Simulation summary

Ag6GaBi in Pmm2, -0.75% biaxial strain in the (001) plane | DFT (PBEsol) | N(E) within ~0.2 eV of EF 0.288 states/eV per atom | average in-plane stress (tensile positive) -0.816 GPa
Ga₃Zn₃Pt₄ in P2/m, +0.8% (001) biaxial strain | DFT (PBE) | N(E) within ~0.2 eV of EF 0.372 states/eV per atom | strain energy 1.188 meV atom⁻¹ | average in-plane stress (tensile positive) 1.498 GPa